Calculations on the (001) surface of AgB₄O₆F (C2, No. 5) (terminated by F over B) with r2SCAN yield a surface energy of 0.1 J/m2.